Calculated properties

## trigonal LaAgCdAs$_{2}$ (#156)
r2SCAN results
orientationally averaged effective hole mass (harmonic average): 0.203 m0

## orthorhombic PdAu$_{3}$ (#69)
r2SCAN results
length of lattice vector a: 5.773 angstrom
b-axis length: 5.815 angstrom
c-axis length: 8.014 angstrom
crystallographic density D$_{x}$: 17.21 g/cc
average nearest-neighbor distance: 2.865 angstrom
average bond length from Au to its 12 closest atoms: 2.876 angstrom

## TaIr5 (C2/m), on the lattice of TaPt5
PBEsol results
lowest ω$_{opt}$(Γ) (< 0 if imaginary): 93.98 cm^-1

## orthorhombic Cs$_{3}$NbO$_{4}$ (#44)
PBEsol results
average electron effective mass: 0.53 m0

## tetragonal AuAs (#139)
r2SCAN results
crystallographic density D$_{x}$: 11.12 g/cc
average nearest-neighbor distance: 2.576 angstrom
length of lattice vector a: 3.718 angstrom
c-axis length: 11.74 angstrom
mean As-site bond distance (CN = 6): 2.703 angstrom

## cubic BaSrGe (#216)
AM05 results
formation energy per atom: -0.44 eV atom⁻¹

## ilmenite CoMnO$_{3}$
HSE06 results
theoretical smallest direct gap: 2.522 eV
maximum local spin moment: 2.702 μ_B

## tetragonal Ir$_{2}$ZnAl (#123)
PBEsol results
lowest ω$_{opt}$(Γ) (< 0 if imaginary): 111.2 cm^-1
phonon contribution to the basal-plane electrical resistivity at 300 K: 2.825 μΩ-cm
c-axis resistivity due to electron-phonon scattering at 300 K: 3.296 μΩ-cm
electron-phonon coupling parameter: 0.121
mean free path of electrons at 300 K: 38.35 nm

## cubic ScHfRuCo (#216)
AM05 results
volume: 15.6 Å3/atom

## In7NP6 (R3m)
PBEsol results
bulk modulus B: 70 GPa

## tetragonal KLi$_{2}$VO$_{4}$ (#121), at p = 2.5 GPa
PBEsol results
static ε$_{r}$: 7.8

## orthorhombic CdZnSeTe (#24), at p = 8 GPa
PBEsol results
remark: without LO-TO splitting
ω$_{max}$(Γ): 255 cm^-1